Q: What does LAK + Boltzmann transport with a constant relaxation time give for Zr$_2$Zn (I4/mmm, no. 139) (r2SCAN structure) (remark: the same calculation in r2SCAN missed its lab check on Hall coefficients for a constant mean free path; the lattice has imaginary phonons at 295 K in one or more functionals)?
A: The ordinary low-field Hall coefficient R$_H$ for B ∥ a at 295 K (negative for electrons) is -3.67 ×10⁻¹⁰ m³/C, the normal Hall coefficient at 295 K in a weak magnetic field parallel to c (negative for n-type conduction) is -2.97 ×10⁻¹⁰ m³/C and the ordinary Hall effect (OHE) coefficient averaged over orientations at 295 K (weak field, negative for electrons) is -3.44 ×10⁻¹⁰ m³/C.

Q: What does r2SCAN+rVV10 give for the etch step (*O)2SiF2 + HCOOH(g) → (*O)SiF2(OCHO) + *OH (HCOOH breaking the Si-O back bond; once the site has reacted with 1 HF) on amorphous SiO2 with 4.1 OH per nm² (at the Si that starts bonded to F at 1.57, F at 1.58, O at 1.60 and O at 1.61 Å, whose 1.61 Å bond breaks, 1.45 nm² cell) (remark: one patch of a glass that a learned potential made; one site of one small amorphous model; the surface is metastable, as it has a lower form; so low a frequency is only rough)?
A: The lower bound on the magnitude of the TS imaginary frequency is 59 cm⁻¹.

Q: What does r2SCAN meta-GGA give for the γ-line for a rigid shift of 1/6[11-2] on the (111) plane of BN (F-43m, no. 216) (in the glide set, beside an intrinsic fault, as in twinning) (remark: not checked against measurements)?
A: The γ$_{us}$ (normal relaxation only, referenced to perfect crystal) is 3660 mJ/m², the u$_{max}$/u$_{slip}$ on the γ-line, with relaxation only perpendicular to the slip plane is 0.5, the ideal shear strength (atoms relaxed only normal to the slip plane) is 77.07 GPa and the total fault energy after complete slip with respect to the perfect lattice (normal relaxation only) is 189 mJ/m².

Q: What does r2SCAN ΔSCF give for an O atom (neighbours Ga at 1.86 Å (which has 3 O), Ga at 1.87 Å (4 O), In at 2.33 Å (5 O), In at 2.47 Å (6 O); 2.11 Å from the defect) at an O vacancy holding one H (charge +1; as H on metal; the missing O was bonded to 1 In and 2 Ga; nearest metals Ga at 1.7 Å, Ga at 1.9 Å, In at 2.2 Å, Ga at 3.4 Å and In at 3.4 Å) in In-Ga-Zn oxide (amorphous, 1:4:1 metal atomic ratio) (remark: not checked against measurements; a learned potential made the glass; without the cell's charged background, about 0.2 eV higher per unit of positive charge)?
A: The O 1s binding energy relative to the average for oxygen in the defect-free film is 0.70 eV.

Task: estimate the r2SCAN-D4/SMD//B3LYP-D4 result for the Si-C bond-breaking step in wet etching of low-k SiCOH (modeled by the Si(OSiH$_3$)$_3$-CH$_3$ cluster) by HF in water (3 further explicit waters, etchant at 1 mol/L, an alternative to the lowest path found, associative path) (remark: this method missed its lab check).
Answer: overall free-energy barrier ΔG‡ (25 °C, largest climb from the reactants or any earlier minimum) 161.2 kJ/mol

Q: What does PBEsol on HSE06 geometries give for Sb on N's site in β-Si3N4 (P63/m) (charge -3, spin 1/2, on the N site with 3 Si at a mean 1.74 Å, about C1 symmetry, nucleus: Si with 4 N at 1.71 to 1.82 Å, 2.69 Å from the atom with the most spin) (remark: this charge is never the stable one; the isotropic part lacks core polarization)?
A: The isotropic hyperfine constant a(²⁹Si) is -17.5 MHz and the ²⁹Si anisotropic HFCC A$_{aniso}$ (A∥ = A$_{iso}$ + 2A_aniso) is -4.14 MHz.

Task: estimate the rev-vdW-DF2 result for CH2CNHC adsorbed on Ru(0001).
Answer: d$_{min}$(C–Ru), adsorbate C to surface Ru 1.98 Å, d$_{min}$(N–Ru), adsorbate N to surface Ru 2.17 Å, carbon–nitrogen bond length in the adsorbate 1.43 Å, nitrogen–hydrogen bond length in the adsorbate 1.03 Å, d_C–C of the adsorbed species 1.44 Å and longest C-H bond length in the adsorbate 1.10 Å

Q: What does ωB97X-D3(BJ) give for gaseous PtF5⁻ (singlet, anion of: platinum pentafluoride)?
A: The minimum center–ligand bond length r(Pt–F) is 1.861 Å, the longest Pt–F distance from the central atom to a ligand is 1.930 Å, the minimum F-Pt-F angle is 90 degrees and the largest F–Pt–F bond angle is 173 degrees.

Q: What does HSE06 ΔSCF on r2SCAN+rVV10 geometries give for a C atom (in C2H5; bonded to 3 H and C) of reacted AlEt3 (split into C4H10AlCl (with Cl from the slab, with no bond to the surface) and C2H5 (on Si)) on Si(100)-(2×1), with one Cl on each dimer atom (coverage 0.85 per nm²) (remark: not checked against measurements; other products may be lower)?
A: The C 1s chemical shift ΔE$_b$ against C with 3 H and one C as neighbours in a free triethylaluminium (TEAl) molecule is -0.82 eV.

Q: What does HSE06 on r2SCAN geometries give for a Zn atom (bonded to 4 O and 1 H; to 4 O without the defect; 2.18 Å from the defect) at interstitial H (charge -1; as H on metal; nearest metals In at 1.9 Å, In at 2.0 Å, Zn at 2.2 Å, Ga at 3.2 Å and Zn at 3.3 Å) in amorphous InGaZnO4 of low density (5.53 g/cm³) (remark: such values missed their lab check; a learned potential made the glass; usually not the lowest form at this charge)?
A: The nuclear quadrupole coupling constant C_Q of ⁶⁷Zn is -17.4 MHz.

Task: estimate the r2SCAN+rVV10 result for the reaction O-H* + AlMe2Cl → O-AlMeCl* + CH4 (first ligand exchange) on amorphous Ta2O5 with 4.7 OH per nm² (1.27 nm² cell) (remark: not checked against measurements; one patch of a glass that a learned potential made).
Answer: energy change on going from the separated reactants to the separated products -3.04 eV, reaction energy at the most stable site found, from separated reactants to separated products -3.46 eV and reaction energy from separated reactants to adsorbed products, before desorption -2.34 eV

Q: What does rev-vdW-DF2 give for an ordered monolayer of the phosphonic acid C18H39O3P (R-PO(OH)2 → RPO3H* + H*, R = octadecyl, H* on a surface anion) on bare monoclinic HfO2(001) (2.53 molecules per nm², 2 per cell) (remark: this kind of calculation missed its lab check; such tilts were far too large; protons moved, so the layer isn't quite the equation's product; includes a rearrangement of the surface)?
A: The average tilt of the tails away from the perpendicular to the surface is 64.5 degrees.

Task: estimate the harmonic transition-state theory on rev-vdW-DF2 result for the reaction Mo(CH2CHCH2)4* → Mo(CH2CHCH2)3(CH2CHCH)* + H* on Mo(110) (remark: this method missed its lab check on barriers; the barrier may be too low, as DFT didn't follow the whole path).
Answer: log10(k$_1$/s⁻¹), forward step, T = 200 °C 7.9, log10(k$_1$/s⁻¹), forward step, T = 300 °C 8.7, log10(k$_1$/s⁻¹), forward step, T = 400 °C 9.4, 300 °C reverse rate constant per site at unit coverages, log10(k/s⁻¹) -30.1 and log10 of the reaction probability per incident gas molecule at 300 °C 0.0

Q: What does ωB97M-V/SMD//B3LYP-D4 give for Si–O bond cleavage in Si(OH)F$_2$-OSiH$_3$ (a cluster model of SiO$_2$) by HF$_2$⁻ in aqueous solution (6 further explicit waters, etchant at 1 mol/L, associative path) (remark: this method missed its lab check; in ωB97M-V/SMD it lies below a neighboring minimum, so is no barrier from that side)?
A: The Gibbs free energy of TS3 (H transfer) relative to the separated reactants at 25 °C is -7.1 kJ/mol.

Q: What does scalar-relativistic CCSD(T) give for an isolated pair of neutral B and Nb atoms (lowest electronic state found, relative to the separate atoms) (remark: not checked against measurements)?
A: The pair interaction energy at an interatomic distance of 1.5 Å is -0.752 eV and the pair interaction energy at an interatomic distance of 1.6 Å is -1.911 eV.

Q: What does ωB97X-D3(BJ) give for gaseous ZnHPh (name: hydrido(phenyl)zinc)?
A: The net Hirshfeld charge on the Zn atom is 0.42 e, the Hirshfeld charge on the terminal H atom bonded to the central Zn is -0.17 e and the Hirshfeld charge on the phenyl ligand is -0.25 e.